When BaCuSn in P-6m2 (using the BaAuSn cell parameters) is calculated with r2SCAN meta-GGA, the density of states within about 0.2 eV of the Fermi energy is 0.697 states/eV per atom, the mean Fermi velocity ⟨vF⟩ is 4.123 10⁵ m/s, the Drude plasma energy ħω_p averaged over directions is 3.548 eV, the Drude ħω_p (ab-plane component) is 3.331 eV, the ħω_p,c is 3.947 eV and the directionally averaged resistivity–mean free path product is 20.38 10⁻¹⁶ Ω m². We ran LDA (VWN) on CuNiSb in P4/nmm and found that its density of states within about 0.2 eV of the Fermi energy is 0.593 states/eV per atom. We ran HSE06 hybrid DFT on Nb5Ru in P4/mmm and found that its density of states within about 0.2 eV of the Fermi energy is 0.677 states/eV per atom. We ran DFT (PBEsol) on Zr2FeHg in P4/mmm and found that its density of states within about 0.2 eV of the Fermi energy is 0.871 states/eV per atom, its mean Fermi velocity ⟨vF⟩ is 3.383 10⁵ m/s, its spin polarisation in the vicinity of the Fermi level is 12.38 %, its Hill shear modulus is 22.74 GPa, its Young's modulus E in the Hill approximation is 64.28 GPa and its second-order elastic constant C11 is 167.6 GPa. When TiWInC in P63mc is calculated with HSE06 hybrid DFT, the density of states within about 0.2 eV of the Fermi energy is 0.311 states/eV per atom. When BaSrZn in F-43m is calculated with r2SCAN meta-GGA, the density of states within about 0.2 eV of the Fermi energy is 1.434 states/eV per atom, the mean Fermi velocity ⟨vF⟩ is 2.902 10⁵ m/s, the Drude plasma energy ħω_p averaged over directions is 2.746 eV and the directionally averaged resistivity–mean free path product is 19.41 10⁻¹⁶ Ω m². We ran DFT (PBEsol) on Hf4ZnN2S in P-6m2 and found that its density of states within about 0.2 eV of the Fermi energy is 0.284 states/eV per atom, its Hill shear modulus is 103.9 GPa, its Young's modulus E in the Hill approximation is 260.2 GPa, its second-order elastic constant C11 is 302.8 GPa, its second-order elastic constant C12 is 121.3 GPa and its second-order elastic constant C13 is 111.9 GPa. When B2 NiMn in Pm-3m (+1.6% strain along the [110] axis, no transverse cell relaxation) is calculated with rSCAN, the density of states within about 0.2 eV of the Fermi energy is 0.547 states/eV per atom, the mean Fermi velocity ⟨vF⟩ is 4.131 10⁵ m/s, the spin polarisation in the vicinity of the Fermi level is -41.30 % and the largest single-site spin moment (m_max) is 3.868 Bohr magnetons. When MgPdZn2 in P4/mmm is calculated with DFT-LDA, the density of states within about 0.2 eV of the Fermi energy is 0.292 states/eV per atom and the mean Fermi velocity ⟨vF⟩ is 10.89 10⁵ m/s. When HfTaIn4 in P4/mmm (+2% biaxial strain parallel to (001)) is calculated with HSE06 hybrid DFT, the density of states within about 0.2 eV of the Fermi energy is 0.447 states/eV per atom, the ΔE vs. the undeformed cell is 8.665 meV per atom and the average in-plane stress (tensile positive) is 2.927 GPa. We ran TPSS on ScZrInGa in P4mm and found that its density of states within about 0.2 eV of the Fermi energy is 0.953 states/eV per atom. We ran LDA+SOC on C11b MoGe2 and found that its density of states within about 0.2 eV of the Fermi energy is 0.248 states/eV per atom and its mean Fermi velocity ⟨vF⟩ is 3.845 10⁵ m/s. When ordered Cs0.5Rb0.5HgBi in P4mm is calculated with HISS+SOC, the density of states within about 0.2 eV of the Fermi energy is 0.156 states/eV per atom. We ran HSE06 hybrid DFT on NiAu3 in P4/mmm and found that its density of states within about 0.2 eV of the Fermi energy is 0.315 states/eV per atom and its mean Fermi velocity ⟨vF⟩ is 8.037 10⁵ m/s. When Nb4InC2S in P-6m2 is calculated with rSCAN, the density of states within about 0.2 eV of the Fermi energy is 0.385 states/eV per atom. We ran GFN1-xTB (tight binding) on Si7C in Amm2 (shear strain of +3.38% between the [100] and [001] directions) (remark: doubtful: this method may have relaxed the cell to another structure than the given one) and found that its density of states within about 0.2 eV of the Fermi energy is 0.145 states/eV per atom, its ΔE vs. the undeformed cell is 1.370 meV per atom and its shearing stress is 1.185 GPa.